{"compound": "nickel platinum silicide NiPt₃Si₄", "space_group": "P2₁/m, No. 11", "method": "r2SCAN", "mean linear thermal expansion (1000 K) [ppm/K]": 10.5}
{"compound": "hafnium titanium nitride Hf₃TiN₄", "space_group": "Pm3̄m, No. 221", "method": "r2SCAN", "mean linear thermal expansion (1000 K) [ppm/K]": 8.1, "mean linear thermal expansion (1300 K) [ppm/K]": 8.2}
{"compound": "B2 NiGa", "space_group": "Pm-3m", "experiment": "linear thermal expansion coefficient = 15.7 10⁻⁶/K (293 K, provisional recommended values)", "method": "r2SCAN", "mean linear thermal expansion (100 K) [ppm/K]": 12.5, "mean linear thermal expansion (200 K) [ppm/K]": 16.4, "mean linear thermal expansion (300 K) [ppm/K]": 17.4, "mean linear thermal expansion (400 K) [ppm/K]": 17.8, "mean linear thermal expansion (500 K) [ppm/K]": 18.0, "mean linear thermal expansion (700 K) [ppm/K]": 18.2}
{"compound": "mercury beryllium selenide HgBeSe₂", "space_group": "I4̄2d, No. 122", "method": "r2SCAN", "mean linear thermal expansion (1000 K) [ppm/K]": 10.3, "mean linear thermal expansion (1300 K) [ppm/K]": 10.3}
{"compound": "gadolinium gallium oxide Gd₃Ga₅O₁₂", "space_group": "Ia3̄d, No. 230", "method": "r2SCAN", "mean linear thermal expansion (1000 K) [ppm/K]": 8.9, "mean linear thermal expansion (1300 K) [ppm/K]": 9.0}
{"compound": "CuAlTeSe", "space_group": "Cc, No. 9", "method": "r2SCAN", "mean linear thermal expansion (1300 K) [ppm/K]": 10.7}
{"compound": "Th3P4-type La₃Te₄", "method": "r²SCAN+rVV10", "mean linear thermal expansion (1000 K) [ppm/K]": 16.7}
{"compound": "CrB-type VB", "method": "r2SCAN", "mean linear thermal expansion (100 K) [ppm/K]": 1.1, "mean linear thermal expansion (200 K) [ppm/K]": 3.6, "mean linear thermal expansion (300 K) [ppm/K]": 5.2, "mean linear thermal expansion (400 K) [ppm/K]": 6.1, "mean linear thermal expansion (500 K) [ppm/K]": 6.6, "mean linear thermal expansion (700 K) [ppm/K]": 7.2}